{"formula": "Sr3GeS2", "sg": "C2/m", "xc": "r2SCAN+rVV10", "shear modulus [GPa]": 28, "Young's modulus [GPa]": 70}
{"formula": "YMg5Al9C10", "sg": "P1", "xc": "r2SCANh", "static dielectric constant": 22.3}
{"formula": "ScAl2MoO6", "sg": "R-3m", "xc": "r2SCAN+U", "formation energy [eV/atom]": -3.12}
{"formula": "AcAs", "sg": "Fm-3m", "case": "temperature: 300", "xc": "r2SCAN+rVV10", "lattice thermal conductivity in its best direction at 300 K by the Boltzmann equation in r2SCAN [W/(m K)]": 11.44, "mean lattice thermal conductivity with one isotope of each element at 300 K by the Boltzmann equation in r2SCAN [W/(m K)]": 11.44, "share of the heat-carrying phonons' scattering that is by four-phonon collisions at 300 K by the Boltzmann equation in r2SCAN [%]": 12.0, "free path beyond which half of the heat is carried at 300 K by the Boltzmann equation in r2SCAN [nm]": 47.9, "lattice thermal conductivity along a at 300 K by the Boltzmann equation in r2SCAN [W/(m K)]": 11.44, "lattice thermal conductivity along b at 300 K by the Boltzmann equation in r2SCAN [W/(m K)]": 11.44}
{"formula": "K3Cu2MgF9", "sg": "Cmcm", "xc": "DFT-r2SCAN", "bulk modulus [GPa]": 72}
{"formula": "ScAsS(1 1 1) slab", "sg": "P4/nmm", "xc": "DFT-r2SCAN", "surface energy [J/m2]": 0.62}
{"formula": "Sr4Sb2Se", "sg": "I-42d", "xc": "r2SCAN+rVV10", "volume [Å³/atom]": 33.5}
{"formula": "FeCo3Ni4", "sg": "I4/mmm", "xc": "DFT-PBEsol", "phonon-limited resistivity at 300 K along the best direction [μΩ cm]": 1.96, "mean spin polarisation of a current that phonons alone scatter [%]": 90, "size of the mean spin polarisation of a current that phonons alone scatter [%]": 90, "largest spin polarisation along any direction of a current that phonons alone scatter [%]": 90}